Computed values

At the r²SCAN+rVV10 level, a surface Ni atom (bonded to H and 9 Ni, and to Si of the adsorbate; 0.1 Å above the adsorbate-free surface's top heavy atom; one of 3 alike) beside the adsorbed product of the step SiH4 → SiH3* + H* on bare Ni(111) surface (θ = 1.20 nm⁻²) (remark: the product may have lower forms) shows a Ni–H bond length of 1.57 Å, a Ni-Ni bond length (min) of 2.41 Å, a longest Ni-Ni bond distance of 2.59 Å and a Ni(surface)-Si(adsorbate) bond distance of 2.21 Å.
According to r²SCAN ΔSCF, a complex of a Si-on-C antisite defect and a Mg substitutional on Si in 4H-silicon carbide (4H polytype, charge 0, on the Si site with 4 C at 1.88 to 1.89 Å and the C site with 4 Si at 1.89 Å, atom: Si with 3 Si at 2.20 Å and 1 Mg at 2.44 Å, part of the defect) (remark: such values missed their lab check; the frozen core may make Si's shifts 10 to 20% too large) has an initial-state Si 2p binding-energy shift with respect to the Si site average in the pristine crystal of -1.00 eV.
At the optB88-vdW//rev-vdW-DF2 level, the dissociation step *Ni(CO)4 → *Ni(CO)3 + *CO on the (110) facet of NiAl terminated by both Al and Ni (remark: the same calculation in rev-vdW-DF2 missed its lab check; no saddle was found on the path) shows a maximum energy along the proposed reaction path, relative to the adsorbed reactant of 0.00 eV and an E_max(proposed path) − E(gas-phase reactant) of -1.66 eV.
According to HSE06, a Nb substitutional on Ge in rutile germanium oxide (remark: this method missed its lab check on levels) has a photoluminescence linewidth at 300 K for recombination of a valence-band hole with the defect in charge state 0 of 0.68 eV.
According to HSE06 on r²SCAN+rVV10 geometries, polar orthorhombic (Pca21) Hf0.5Zr0.5O2 (clamped to the polar phase's (101) plane at +3% biaxial strain, in its own lowest orientation, one quasi-random Hf16Zr16O64 cell) (remark: not checked against measurements) has a top of the occupied states relative to that of the polar orthorhombic Pca2_1 film, anion-aligned of 0.00 eV and a conduction-band-minimum shift from the polar Pca21 film's value, anion-aligned of 0.00 eV.
At the HSE06 on r²SCAN geometries level, an O atom (bonded to 1 In, 1 Ga and 2 Zn; to 1 In, 1 Ga and 1 Zn without the defect; 3.97 Å from the defect) at an O vacancy holding two H (charge 0; as one H on metal and a hydroxyl; the missing O was bonded to 3 In; nearest metals In at 2.0 Å, In at 2.2 Å, In at 2.3 Å, Zn at 3.0 Å and In at 3.2 Å) in amorphous-phase InGaZnO4 (remark: such values missed their lab check; a learned potential made the glass; includes a lasting rearrangement of the glass) shows a ¹⁷O quadrupole coupling constant (C_Q) of 4.07 MHz.
At the HSE06-D3(BJ)//r²SCAN+rVV10 level, the ligand transfer F* + SiCl3(CH3) → Cl* + SiFCl2(CH3), which hands Cl to a top Si atom (originally bonded to 3 N and 1 F) on β-Si3N4(0001) at a coverage of 6.0 F nm⁻² plus 6.0 NH nm⁻² (surface area of 1.50 nm² per cell) (remark: r2SCAN+rVV10 missed its lab check on barriers) shows an activation barrier relative to the adsorbed state of 2.33 eV, an energy of the TS referenced to the separated reactants of 1.84 eV, an Ea,rev (from the adsorbed products) of 2.28 eV and an overall energy barrier, desorption included (largest energy rise from any state to any later state) of 2.33 eV.
According to one-shot HSE06 on r²SCAN+rVV10 orbitals and geometries, a substrate-free Hf0.5Zr0.5O2 film 8 cation layers thick, cut parallel to the (100) plane of the tetragonal P42/nmc crystal (Miller indices referred to a 3.6 × 3.6 × 5.2 Å cell, alternating Hf and Zr planes, 1 O replaced by NH per 37 Å² cell on each surface) (remark: not checked against measurements; the bare film is only metastable; it may have no barrier to the lower form; only metastable) has an energy of reaction of the bare film with NH3 to release H2O, per O replaced by NH (exothermic if negative) of 0.755 eV.
According to harmonic transition-state theory on rev-vdW-DF2, the reaction Rh(C2H4)2(acac)* → Rh(CH3C(O)CHC(CH2)O)(C2H4)2* + H* on Rh(111) precovered with 15.9 Si per nm² (1.57 nm² cell, acac: acetylacetonate) (remark: this method missed its lab check on clean surfaces' barriers) has a log10(k1/s⁻¹), forward step, T = 200 °C of -5.1, a log10(k1/s⁻¹), forward step, T = 300 °C of -2.1, a log10(k1/s⁻¹), forward step, T = 400 °C of 0.1, a log10 of the backward rate constant in site⁻¹ s⁻¹ at 300 °C and unit coverages of -9.0 and a reactive sticking coefficient at 300 °C (log10) of -12.1.
At the rev-vdW-DF2 level, an ordered monolayer of the phosphonic acid C8H19O3P (R-PO(OH)2 → RPO3H* + ½ H2, R = octyl) on bare WC(0001), ending in W (3.42 molecules per square nanometre, with 1 in the computational cell) (remark: this kind of calculation missed its lab check) shows a monolayer thickness (top atom of the uncoated surface to top atom of the molecules, excluding H) of 9.5 Å.
According to r²SCAN+rVV10//rev-vdW-DF2, SiH2I2* → SiHI2* + H* on CsCl-type RuSi(110), Ru/Si termination, 2.1 C(CH2)3 per nm² precoverage (0.97 nm² cell, tmm: trimethylenemethane) (remark: not checked against measurements; the surface itself rearranges; the layer rearranges into a higher form than its reference, and a lower one may exist; it may split as it lands) has an energy change of the surface reaction, each species adsorbed on its own of -1.08 eV.
According to r²SCAN molecular dynamics, one impact of a neutral 25 eV He atom on pristine W(100) (0° incidence along the surface normal, b = 1.18 Å and b = 1.79 Å for two top-layer W atoms, Ts = 0 K) (remark: one trajectory, not a mean) has a largest depth attained by He along the inward normal from the uppermost host atom (negative above it) of 3.49 Å, a smallest projectile–W internuclear distance during the collision of 1.07 Å and a max. recoil KE of any W slab atom of 2.18 eV.